Calculated properties

- Gd₂WO₆ (120) in P2₁2₁2₁, orthorhombic: r2SCAN+rVV10 depth of the conduction band minimum below the vacuum level in semilocal DFT 3.25 eV, semilocal ionization energy 7.04 eV
- Ni₂V₂O₇ in P2₁/c, monoclinic: r²SCAN bulk modulus B_0 120 GPa
- Chevrel phase InMo₆S₈ (101̄1): r²SCAN O adsorption energy (r2SCAN) 0.26 eV, C adsorption energy (r2SCAN) 3.01 eV, r2SCAN-calculated ΔΔE_ads(C − O) 2.754 eV
- perovskite GdScO₃, U: 5, valence: 3: r2SCAN+U, with Gd³⁺ and U = 5 eV r2SCAN+U energy of the highest occupied 4f state -4.9 eV, position of the lowest unoccupied 4f level (r2SCAN+U) 7.0 eV
- Ca₅In₂As₆ in Pbam, orthorhombic, elements: metals: r²SCAN lowest antisite pair formation energy 2.17 eV
- YPt₂Sn in P6₃/mmc, hexagonal: r2SCAN+rVV10 magnetic moment per atom 0.00 μ_B/atom
- TiNF in Pmmn, orthorhombic: r²SCAN electron density-of-states effective mass 2.31 m0, m*_DOS,h 1.45 m0, smallest splitting between the lowest and next conduction bands near the conduction band minimum 0.66 eV, electron effective mass in the lightest direction 0.49 m0, energy of the lowest opposite-spin conduction state above the conduction band minimum 0.00 eV, energy of the next band above the CBM at the same k-point, relative to the CBM 0.78 eV
- Cs₂ZnSnTe₄ in I4̄2m, tetragonal: HSE06 calculated band-gap energy 1.63 eV